First-principles data

Mg$_3$La$_3$Ir$_2$Au [P31m], neutral interstitial magnesium, 27-site supercell, all Δμ = 0 relative to the elemental phases
functional: vdW-DF-cx
remark: doubtful: it includes the strain energy of another functional's geometry
formation energy: 3.01 eV

Mn$_2$FeAs [F$\bar{4}$3m], neutral vacancy on the manganese sublattice (next to 4 As and 4 Mn), 32-site supercell, all Δμ = 0 relative to the elemental phases
functional: MACE-MPA-0 (machine-learned potential)
formation energy: -0.23 eV

Sr3NbTi2O9 [P-3m1], neutral O vacancy (next to 2 Ti), 30-atom cell, from the pure elements
functional: GAM
formation energy: 5.43 eV

Pt$_2$CuAl [P4/mmm], neutral platinum on the aluminum site, 32-site supercell, all Δμ = 0 relative to the elemental phases
functional: DFT (r2SCAN)
formation energy: 2.75 eV

FeCoAl [P3m1], neutral Al-on-Co antisite (14-fold site), 36-atom cell, from the pure elements
functional: AM05
remark: doubtful: it includes the strain energy of another functional's geometry
formation energy: 0.26 eV

Cd3HgZn3S7 [R3m], neutral Zn vacancy (site 1 of 3), 42-atom cell, from the pure elements
functional: DFT (r2SCAN)
formation energy: 4.49 eV

In$_3$Ga$_2$Al$_3$As$_8$ [Cm], neutral vacancy on the indium sublattice (site 2 of 3), 48-site supercell, all Δμ = 0 relative to the elemental phases
functional: DFT (r2SCAN)
remark: doubtful
formation energy: 3.62 eV

Ti$_3$Ni$_4$Si$_4$ [C2/m], neutral vacancy on the titanium sublattice (13-fold site), 33-site supercell, all Δμ = 0 relative to the elemental phases
functional: DFT (PBEsol)
formation energy: 3.75 eV

TiSn3S7Se [R3m], neutral S vacancy (site 2 of 3), 24-atom cell, from the pure elements
functional: MS2
remark: doubtful: it includes the strain energy of another functional's geometry
formation energy: 1.51 eV

Ta$_3$PbS$_6$ [P6$_3$/mcm], neutral lead on the sulfur site, 40-site supercell, all Δμ = 0 relative to the elemental phases
functional: r2SCAN+SOC
remark: doubtful: it includes the strain energy of another functional's geometry
formation energy: 3.51 eV

Ti$_3$NbGe$_5$Si$_3$ [P2], neutral vacancy on the silicon sublattice (next to 5 Ge, 1 Nb, 4 Si and 4 Ti), 36-site supercell, all Δμ = 0 relative to the elemental phases
functional: hybrid DFT (HSE06)
remark: doubtful: it includes the strain energy of another functional's geometry
formation energy: 2.17 eV

Hf$_3$Zr$_3$CN$_5$ [P3m1], neutral vacancy on the nitrogen sublattice (site 5 of 5), 36-site supercell, all Δμ = 0 relative to the elemental phases
functional: r2SCAN+SOC
formation energy: 3.40 eV

Hg$_2$ZnSe$_3$ [P3m1], neutral vacancy on the mercury sublattice (site 1 of 2), 24-site supercell, all Δμ = 0 relative to the elemental phases
functional: DFT-LDA
remark: doubtful
formation energy: 1.78 eV

NpSi$_3$ [P4/mmm], neutral vacancy on the silicon sublattice (site 2 of 2), 32-atom simulation cell, Si-rich chemical potentials
functional: DFT (PBEsol)
formation energy: 2.00 eV

2H-WTe$_2$, neutral interstitial tungsten, 24-atom simulation cell, Te-rich chemical potentials
functional: PET-MAD-S 1.6 (machine-learned potential)
remark: doubtful: it includes the strain energy of another functional's geometry
formation energy: 3.16 eV

Mn$_2$ZnC [P6$_3$/mmc], neutral vacancy on the zinc sublattice, 32-site supercell, all Δμ = 0 relative to the elemental phases
functional: PET-OMat-S (machine-learned potential)
formation energy: 1.69 eV

Hf$_5$NbN$_6$ [P$\bar{6}$m2], neutral hydrogen at an interstitial site, 48-site supercell, all Δμ = 0 relative to the elemental phases
functional: DFT (PBEsol)
formation energy: 0.38 eV

TiGeO$_4$ [Cm], neutral interstitial titanium, 36-site supercell, all Δμ = 0 relative to the elemental phases
functional: DFT (r2SCAN)
formation energy: -0.51 eV

Y2Cu3Si [Fmmm], neutral Cu vacancy (site 1 of 2), 36-atom cell, from the pure elements
functional: DFT (PBEsol)
formation energy: 1.13 eV

Pt$_4$Cu$_3$ [R3], neutral vacancy on the platinum sublattice (site 2 of 2), 28-atom simulation cell, Cu-rich chemical potentials
functional: BEEF-vdW
remark: doubtful: it includes the strain energy of another functional's geometry
formation energy: 0.65 eV

YZrZn [Cmcm], neutral vacancy on the zinc sublattice, 36-site supercell, all Δμ = 0 relative to the elemental phases
functional: PET-OMat-S (machine-learned potential)
formation energy: 1.33 eV

Rb2TeSe2 [Cc], neutral Rb vacancy (7-fold site), 30-atom cell, from the pure elements
functional: DFT (PBEsol)
remark: doubtful
formation energy: 2.74 eV

HfZrIr$_4$Zn$_2$ [P4/mmm], neutral vacancy on the zirconium sublattice, 32-site supercell, all Δμ = 0 relative to the elemental phases
functional: hybrid DFT (HSE06)
remark: doubtful: it includes the strain energy of another functional's geometry
formation energy: 6.03 eV

In$_3$Al$_5$PAs$_7$ [R3m], neutral aluminum on the indium site (site 1 of 3), 48-site supercell, all Δμ = 0 relative to the elemental phases
functional: DFT-LDA
remark: doubtful: it includes the strain energy of another functional's geometry
formation energy: -0.67 eV

InGa5P3Sb3 [P1], neutral In interstitial, 24-atom cell, from the pure elements
functional: hybrid DFT (HSE06)
remark: doubtful: it includes the strain energy of another functional's geometry
formation energy: 2.88 eV

Ta$_6$RhPt$_5$ [Immm], neutral platinum on the tantalum site (next to 6 Pt, 2 Rh and 4 Ta), 36-site supercell, all Δμ = 0 relative to the elemental phases
functional: DFT (PBEsol)
formation energy: 0.24 eV

Pt$_2$Te$_3$ [R$\bar{3}$c], neutral vacancy on the platinum sublattice, 30-atom simulation cell, Te-rich chemical potentials
functional: PET-OMat-S (machine-learned potential)
formation energy: -0.05 eV

Ga$_8$P$_7$As [R3], neutral vacancy on the phosphorus sublattice (site 1 of 3), 32-site supercell, all Δμ = 0 relative to the elemental phases
functional: DFT (r2SCAN)
formation energy: 2.72 eV

BaYB$_{12}$ [P4/mmm], neutral vacancy on the boron sublattice (site 1 of 3), 28-site supercell, all Δμ = 0 relative to the elemental phases
functional: optPBE-vdW
formation energy: 4.03 eV

In$_2$NP [P3m1], neutral hydrogen at an interstitial site, 36-site supercell, all Δμ = 0 relative to the elemental phases
functional: r2SCAN+D3(BJ)
remark: doubtful
formation energy: -0.27 eV

La3W2N6 [I4/mmm], neutral B interstitial, 33-atom cell, from the pure elements
functional: optB88-vdW
remark: doubtful: it includes the strain energy of another functional's geometry
formation energy: 1.49 eV

MgZn$_6$Se$_7$ [R3m], neutral vacancy on the zinc sublattice (site 3 of 6), 42-site supercell, all Δμ = 0 relative to the elemental phases
functional: DFT (r2SCAN)
formation energy: 3.91 eV